crystal  space group  method  conduction-band effective mass [m0]
AsCNaO  R3m  DFT-PBEsol  0.64